Within WC, TaCdNO2 (P4mm, no. 99) is found to have a mean atomic volume of 12.9 Å3/atom.